Calculated properties

crystal, space group, system, method, remark, result
LiTlBa2Mg4W2O8(PO4)4, C2, "(001) surface, against: water", "band alignment (HSE06, as a correction to r2SCAN+rVV10)", -, "energy difference EC − E(H⁺/H₂) at pH 7 (HSE06, vacuum scale) -2.48 eV; band-edge overpotential for oxygen evolution χ(O₂) at pH 7 (HSE06) 5.30 eV; limiting margin by which the HSE06 band edges straddle the water redox potentials at pH 7 -2.48 eV"
Li2SiTeS2(100) slab, No. 36, against: water, "band alignment (HSE06, as a correction to r2SCAN+rVV10)", about 0.6 eV less on a face of like energy, "energy difference EC − E(H⁺/H₂) at pH 7 (HSE06, vacuum scale) 1.35 eV"